Calculated properties

Formula, Space group, Theory, DOS near EF (about ±0.2 eV) [states/eV per atom]
Ag8Ga, "I4/mmm, No. 139", SG4, 0.278
BaPtZnGa2, "I-4m2, No. 119", rMS-RPBEl, 0.601